First-principles data

We ran r2SCAN on Ti in an interstitial position in Al7BN8 (Cm) (ordered alloy) (remark: the spin is unsure; a lower state may be missing) and found that its no. of unpaired e⁻ (charge +4) is 0.0, its no. of unpaired e⁻ (charge 0) is 2, its no. of unpaired e⁻ (charge -1) is 1, its no. of unpaired e⁻ (charge -2) is 0.0, its local magnetic moment on the Ti atom in charge state 0, within its PAW sphere is 0.69 μ_B and its local magnetic moment on the Ti atom in charge state -1, within its PAW sphere is 0.25 μ_B.
We ran r2SCAN on Ag incorporated on the Ta sublattice in anosovite-type Ta3N5 (8f Wyckoff site, 6 N neighbours, mean distance 2.09 Å) (remark: the spin is unsure) and found that its no. of unpaired e⁻ (charge +4) is 0.0, its no. of unpaired e⁻ (charge +2) is 0.0, its no. of unpaired e⁻ (charge -3) is 1, its no. of unpaired e⁻ (charge -4) is 0.0 and its local magnetic moment on the Ag atom in charge state -3, within its PAW sphere is 0.29 μ_B.
We ran r2SCAN+rVV10 on Sc on Mg's site in Mg3CdTe4 (P-43m) (an ordered alloy) and found that its no. of unpaired e⁻ (charge +1) is 0.0 and its no. of unpaired e⁻ (charge 0) is 1.
We ran r2SCAN on Br on P's site in zinc-blende AlP (F-43m) and found that its no. of unpaired e⁻ (charge +2) is 0.0, its no. of unpaired e⁻ (charge +1) is 1, its no. of unpaired e⁻ (charge 0) is 0.0 and its local magnetic moment on the Br atom in charge state +1, within its PAW sphere is 0.01 μ_B.
When Pd on Cd's site in wurtzite CdSe (P63mc) is calculated with r2SCAN+rVV10 (remark: the spin is unsure), the no. of unpaired e⁻ (charge 0) is 2, the no. of unpaired e⁻ (charge -1) is 1, the local magnetic moment on the Pd atom in charge state 0, within its PAW sphere is 0.92 μ_B and the local magnetic moment on the Pd atom in charge state -1, within its PAW sphere is 0.59 μ_B.
When Pt on Te's site in alpha-TeO2 (P41212) is calculated with r2SCAN (remark: a lower state may be missing; the spin is unsure), the no. of unpaired e⁻ (charge +3) is 1.
We ran r2SCAN on C in an interstitial position in Zn2SnO4 (P4122) (remark: a lower state may be missing; the spin is unsure) and found that its no. of unpaired e⁻ (charge +4) is 0.0, its no. of unpaired e⁻ (charge +2) is 0.0, its no. of unpaired e⁻ (charge +1) is 1, its no. of unpaired e⁻ (charge 0) is 0.0 and its local magnetic moment on the C atom in charge state +1, within its PAW sphere is 0.22 μ_B.
We ran r2SCAN on Ag on Pb's site in tetragonal PbTiO3 (P4mm) (remark: the spin is unsure) and found that its no. of unpaired e⁻ (charge +1) is 0.0, its no. of unpaired e⁻ (charge 0) is 1 and its no. of unpaired e⁻ (charge -1) is 0.0.
When Pd incorporated on the Bi sublattice in rhombohedral Bi2Se3 is calculated with r2SCAN+rVV10 (remark: the spin is unsure), the no. of unpaired e⁻ (charge +1) is 0.0, the no. of unpaired e⁻ (charge 0) is 1 and the local magnetic moment on the Pd atom in charge state 0, within its PAW sphere is 0.37 μ_B.
We ran r2SCAN on Nb incorporated on the Al sublattice in rhombohedral LaAlO3 (R-3c) (remark: the spin is unsure) and found that its no. of unpaired e⁻ (charge +2) is 0.0, its no. of unpaired e⁻ (charge +1) is 1, its no. of unpaired e⁻ (charge 0) is 2, its no. of unpaired e⁻ (charge -1) is 3, its local magnetic moment on the Nb atom in charge state +1, within its PAW sphere is 0.65 μ_B and its local magnetic moment on the Nb atom in charge state 0, within its PAW sphere is 1.22 μ_B.
When Sn incorporated on the As sublattice in luzonite Ga0.75Al0.25As (ordered alloy) is calculated with r2SCAN (remark: the spin is unsure), the no. of unpaired e⁻ (charge +1) is 2, the no. of unpaired e⁻ (charge 0) is 1, the no. of unpaired e⁻ (charge -1) is 0.0, the local magnetic moment on the Sn atom in charge state +1, within its PAW sphere is 0.40 μ_B and the local magnetic moment on the Sn atom in charge state 0, within its PAW sphere is 0.21 μ_B.
When Cu incorporated on the Hf sublattice in 1T-HfS2 is calculated with r2SCAN+rVV10 (remark: the spin is unsure; a lower state may be missing), the no. of unpaired e⁻ (charge -2) is 1, the no. of unpaired e⁻ (charge -3) is 0.0 and the local magnetic moment on the Cu atom in charge state -2, within its PAW sphere is 0.40 μ_B.